Computed values

Compound, Symmetry, Case, Theory, Remark, Result
Na2TaNbO6, P4/m, "+3% biaxial strain in the (001) plane, other dimensions held", HSE06@PBE, -, calculated minimum direct band gap 3.734 eV
GeO, -, 2D form, r²SCAN, -, IP 5.91 eV
orthorhombic GaAl5As6, No. 25, "+3% biaxial strain in the (001) plane, other dimensions held", GGA-PBE, -, average electron effective mass 0.07 m_0
Mg3Ag4In, R-3m, "+1% biaxial strain in the (0001) plane, other dimensions held", revTPSS, -, D(E) averaged from about 0.2 eV below to about 0.2 eV above EF 0.256 states/eV per atom
tetragonal Cr3ZnFe8O16, No. 115, -, r²SCAN, -, magnetic moment per atom 1.00 μ_B/atom
orthorhombic ZrP2, No. 62, -1.5% uniaxial strain along [010], revPBE, -, calculated band gap Eg 0.00 eV
monoclinic Ti2Mo3Ni, No. 8, -, r²SCAN, doubtful: it includes the strain energy of another functional's geometry, formation enthalpy 0.12 eV per atom
InAlSb2, P3m1, +1% uniaxial strain along [11-20], r²SCAN, -, wavenumber of the lowest-lying optical phonon at the Brillouin zone centre (negative if imaginary) 39.79 cm^-1